Simulation summary

Compound & Space group & System & Functional & Energy relative to the unstrained cell [meV/atom] & Uniaxial stress, positive in tension [GPa] \\
\hline
B20 NiSi & P213 & +2% uniaxial strain along [001], other dimensions held & PET-OMat-S (machine-learned potential) & 3.063 & 4.083 \\